First-principles data

formula, case, functional, remark, result
"otherwise H-covered Si(001)-2×1, with its top layer of Ge", "reaction SiH2* → Si* + H2(g) (elimination from an adsorbed fragment; the group's H leaves with one of its own H atoms) bridging the two atoms of one dimer (Ge and Ge), 2.36 nm² cell", HSE06-D3(BJ)//r2SCAN+rVV10, not checked against measurements; a higher saddle may lie on the way, "E_a 1.77 eV; energy barrier of the reverse surface reaction, from adsorbed products 0.27 eV"
otherwise clean Si(001)-(2×1) surface, "reaction PHC(CH3)3* → PC(CH3)3* + H* (decomposition of an adsorbed fragment; the group's H moves to a surface Si atom that is three or more bonds from its site, and its P atom bonds to a surface Si atom that is two bonds from its site) at the two atoms of one dimer (Si-PHC(CH3)3 and Si-H), surface supercell of 2.36 nm²", r2SCAN+rVV10, this method missed its lab check on barriers, E_a 0.93 eV; activation energy of the reverse reaction 1.30 eV
α-cristobalite SiO2(101) with 4.9 single silanols per nm², "reaction O-H* + Hf(MeCp)2Me(OMe) → O-Hf(MeCp)2Me* + MeOH (first ligand exchange), 1.63 nm² cell", rev-vdW-DF2//r2SCAN+rVV10, r2SCAN+rVV10 missed its lab check on barriers, "energy barrier measured from the adsorbed state 0.39 eV; saddle-point energy relative to the separated reactants -0.59 eV; energy barrier of the reverse surface reaction, from adsorbed products 0.68 eV; overall reaction barrier, maximum energy rise from any state to a subsequent state, including product desorption 0.69 eV"
clean m-ZrO₂(1̄11), "etch step *Zr + *OH + HF(g) → *Zr-F + H2O(g) (HF turning OH into H2O; once the site has reacted with 1 HF), cell area 1.33 nm²", r2SCAN+rVV10, not checked against measurements; no saddle was found; the barrier from the intact adsorbed state is unknown, "forward activation energy, relative to the initial state (IS) 0.00 eV; overall activation energy with desorption included, taken as the largest climb from any state to a later one 0.77 eV"
amorphous Si3N4 with 4.3 NH2 and 4.3 NH per nm², "reaction N-H* + SiMe2(C2H4CF3)(NMe2) → N-SiMe2(C2H4CF3)* + HNMe2 (SiMe2(C2H4CF3)(NMe2) = (dimethylamino)dimethyl(3,3,3-trifluoropropyl)silane), 1.16 nm² cell", HSE06-D3(BJ)//r2SCAN+rVV10, r2SCAN+rVV10 missed its lab check on barriers; its edge-sharing tetrahedra may be unusually reactive; one patch of a glass that a learned potential made; the slab has a lower form, reaction barrier from the adsorbed state 1.36 eV; E_TS − E(separated reactants) 0.46 eV
bare Ru(0001) slab, "reaction FC6H4NH2 → C6H5FN* + H* (by N-H scission), supercell area of 1.01 nm²", rev-vdW-DF2//r2SCAN+rVV10, r2SCAN+rVV10 missed its lab check on barriers, reaction barrier from the adsorbed state 0.96 eV; E_TS − E(separated reactants) -1.93 eV
amorphous Al2O3, "reaction Al-O + CH3OH → Al-OCH3 + H-O of one molecule with one Al-O bond, at one 2.08 Å bond picked for a low transition state, with the attacked Al bonded to 5 O, and the leaving O to 3 Al at angles of 88° and 125° to the bond", PBE0-D3(BJ) on r2SCAN+rVV10 geometries, "barely checked against measurements; a learned potential made the glass; other bonds change too; probably about 0.2 eV too low, to judge by coupled cluster on molecules; the search is unsure in glasses with a metal; next to no barrier is left with zero-point energy; the attacked bond doesn't fully break; a higher saddle may lie on the way", energy barrier relative to the most stable pre-reaction complex at the bond 0.06 eV